DFT results

- orthorhombic ordered AlAs0.5P0.5 (space group Pmmm), SL with (m, n) = (3, 3): PBE E_form -0.27 eV/atom
- trigonal ordered PbS0.5Se0.5 (space group P3m1): PET-MAD-S 1.6 (machine-learned potential) E_form -0.64 eV/atom
- orthorhombic platinum nickel germanide (PtNiGe2) (space group Pmn21): LDA E_form -0.43 eV/atom
- orthorhombic ordered Mo0.5W0.5GeSi (space group Cmmm), SL with (m, n) = (1, 1): PBE E_form -0.20 eV/atom
- Pb2Sn2S2TeSe (space group Pmm2), 1 + 1 superlattice: PBE E_form -0.41 eV/atom
- A15 SbTa3: LDA E_form -0.14 eV/atom
- rhombohedral AsB2In2N2Sb (space group R3m), SL with (m, n) = (2, 2): PET-OMat-S (machine-learned potential) E_form 0.01 eV/atom
- orthorhombic W-Re-Mo compound W6ReMo (space group Pmmm), SL with (m, n) = (2, 2): PBE E_form 0.10 eV/atom
- orthorhombic Fe-Ni-Pt compound Fe2NiPt (space group Pmmm): SevenNet-l3i5 (machine-learned potential) (remark: doubtful: it relaxed to a cell whose proportions differ from the given one's by over 8%) E_form -0.20 eV/atom
- monoclinic ordered NiSi0.25Ge0.75 (space group Pm): WC (remark: doubtful: it includes the strain energy of another functional's geometry) E_form -0.40 eV/atom
- monoclinic ordered In0.5Ga0.5Se0.5S0.5 (space group Pm), SL with (m, n) = (3, 3): r2SCAN (remark: doubtful: it includes the strain energy of another functional's geometry) E_form -0.62 eV/atom
- hexagonal hafnium molybdenum nitride (HfMoN2) (space group P-6m2): WC (remark: doubtful: it includes the strain energy of another functional's geometry) E_form -1.09 eV/atom